clean (111) surface of platinum, surface Pt atom (bonded to 9 Pt, and to W of the adsorbate; 0.1 Å above the adsorbate-free surface's top heavy atom; one of 3 alike) beside the adsorbed product of the step WCl4* → WCl3* + Cl* (earlier: WCl5 dissociates at its bond to Cl), coverage 0.94 × 10¹⁴ cm⁻² by PBEsol ΔSCF on r²SCAN+rVV10 geometries (remark: its lab check passed, but had no case like this; the program warned about the relaxation's electronic state; the product may have lower forms) → Pt 4f7/2 core-level binding energy relative to EF (calibrated against one experimental peak) 71.37 eV, Pt 4f7/2 binding energy shift relative to the substrate peak 0.31 eV